DFT results

| Crystal | Space group | Case | Method | Ballistic conductance per area (across the (001) plane) [×10¹⁵ S/m²] | Ballistic conductance per area (across the (110) plane) [×10¹⁵ S/m²] | Ballistic conductance per area (across the (111) plane) [×10¹⁵ S/m²] |
|---|---|---|---|---|---|---|
| NbRh3 | Pm-3m | r2SCAN structure | PBEsol | 0.822 | 0.793 | 0.801 |